Calculated properties

Q: What does r2SCAN give for PdBaIO6 in C2, #5?
A: The unsigned on-site spin magnetic moment (Pd, w/ SOC) is 0.54 Bohr magnetons.

Q: What does r2SCAN give for Pt4YGe12 in Im-3, #204?
A: The ε1 at 633 nm is 1.3 and the optical dielectric constant (imaginary part, 633 nm) is 15.

Task: estimate the r2SCAN result for AmLiCl4 in I41/a, #88.
Answer: average Bader volume per Li atom 3.8 Å^3, average Bader volume per Am atom 19.2 Å^3 and average Bader volume per Cl atom 29.6 Å^3

Task: estimate the r2SCAN result for Ag3CsF6 in P1, #1.
Answer: calculated energy band gap 0.43 eV

Task: estimate the r2SCAN+rVV10 result for Cs3ThPu2Se6 in C2/m.
Answer: number of 5p electrons per cesium atom in filled states 6.0, occupied Cs 5p band center relative to the Fermi level -10.35 eV, number of 6d electrons per thorium atom in filled states 2.3, number of 5f electrons per thorium atom in filled states 0.6, occupied Th 5f band center relative to the Fermi level -3.06 eV and number of 6d electrons per plutonium atom in filled states 1.8

Q: What does r2SCAN give for YPd2Au4 in I4/mmm?
A: The ε1 at 633 nm is -6.2 and the optical dielectric constant (imaginary part, 633 nm) is 14.

Task: estimate the r2SCAN result for Zr2MgC in P63/mmc, #194.
Answer: formation energy -0.53 eV per atom

Task: estimate the r2SCAN+rVV10 result for Gd6BCl12 in R-3, #148.
Answer: formation energy -2.33 eV per atom